Simulation summary

HSE06 hybrid DFT gives LiBa4Bi3O12 [Im-3m] (-2% axial strain in the [111] direction) a cell volume per atom of 15 A^3/atom.